DFT results

Within r²SCAN+rVV10, Mn2CrTe6 (C2/m) is found to have an electronic DOS in a window of about ±0.2 eV centered on the Fermi energy of 0.344 states/eV per atom, a spin polarization near EF of 48.62 % and a largest atomic spin magnetic moment of 3.524 μ_B.

Within r²SCAN+SOC, Pt2PbSi2 (P63/mmc) is found to have an electronic DOS in a window of about ±0.2 eV centered on the Fermi energy of 0.308 states/eV per atom.

NbMnPd6 (P4/mmm) was studied in DFT-r2SCAN, where its electronic DOS in a window of about ±0.2 eV centered on the Fermi energy equals 0.331 states/eV per atom, its spin polarization near EF equals 13.42 %, its Hill shear modulus equals 82.30 GPa, its E_VRH equals 215.2 GPa, its C11 equals 306.9 GPa and its C12 equals 93.96 GPa.

Sr6IrO (P-31m) (uniaxial [0001] strain of +1.6%, laterally clamped) was studied in vdW-DF3-opt2, where its electronic DOS in a window of about ±0.2 eV centered on the Fermi energy equals 0.674 states/eV per atom.

TaRuCo2 (I4/mmm) ((001) in-plane biaxial strain of +1.6%) was studied in DFT-HSE06, where its electronic DOS in a window of about ±0.2 eV centered on the Fermi energy equals 0.485 states/eV per atom and its average vF equals 4.858 10⁵ m/s.

Ti2InSi (P4/mmm) was studied in DFT-HSE06, where its electronic DOS in a window of about ±0.2 eV centered on the Fermi energy equals 0.289 states/eV per atom and its average vF equals 6.025 10⁵ m/s.

Within DFT-PBEsol, Ni2Fe (P2/m) is found to have an electronic DOS in a window of about ±0.2 eV centered on the Fermi energy of 0.925 states/eV per atom, a spin polarization near EF of -63.18 % and a largest atomic spin magnetic moment of 2.595 μ_B.

Within DFT-PBEsol, Zr6C (P-31m) is found to have an electronic DOS in a window of about ±0.2 eV centered on the Fermi energy of 0.967 states/eV per atom, a Hill shear modulus of 48.11 GPa, an E_VRH of 125.5 GPa, a C11 of 178.0 GPa, a C12 of 69.37 GPa and a C13 of 73.07 GPa.

MnFe3PtNi3 (Imm2) (+0.5% biaxial strain in the (001) plane) was studied in DFT-PBEsol, where its electronic DOS in a window of about ±0.2 eV centered on the Fermi energy equals 1.005 states/eV per atom, its spin polarization near EF equals 2.55 %, its largest atomic spin magnetic moment equals 2.690 μ_B, its strain-induced change in total energy equals 0.469 meV/atom and its average in-plane stress (tensile positive) equals 1.214 GPa.

Fe3Pt4Si (I4/mmm) was studied in DFT-HSE06, where its electronic DOS in a window of about ±0.2 eV centered on the Fermi energy equals 0.224 states/eV per atom, its spin polarization near EF equals -16.28 % and its largest atomic spin magnetic moment equals 3.504 μ_B.

ZrAu4 (I4/m) (+1% biaxial strain in the (001) plane) was studied in MS-B86bl, where its electronic DOS in a window of about ±0.2 eV centered on the Fermi energy equals 0.342 states/eV per atom.

Ti2S3Te (P3m1) was studied in r²SCAN+D3(BJ), where its electronic DOS in a window of about ±0.2 eV centered on the Fermi energy equals 0.324 states/eV per atom.

Within LAK, Cu2Bi (P63/mmc) (using the Cu2In cell parameters) is found to have an electronic DOS in a window of about ±0.2 eV centered on the Fermi energy of 0.299 states/eV per atom.

V2CrB6 (P6/mmm) was studied in r²SCAN+SOC, where its electronic DOS in a window of about ±0.2 eV centered on the Fermi energy equals 0.391 states/eV per atom, its largest atomic spin magnetic moment equals 1.869 μ_B and its largest single-atom μ_orb (magnitude) equals 0.012 μ_B.

Within DFT-PBEsol, Hf3Zr3PtNi (R3) is found to have an electronic DOS in a window of about ±0.2 eV centered on the Fermi energy of 1.169 states/eV per atom, a Hill shear modulus of 23.02 GPa, an E_VRH of 65.36 GPa, a C11 of 165.8 GPa, a C12 of 111.4 GPa and a C13 of 128.6 GPa.

IrRhGe4 (P4/mmm) was studied in SCAN, where its electronic DOS in a window of about ±0.2 eV centered on the Fermi energy equals 0.369 states/eV per atom.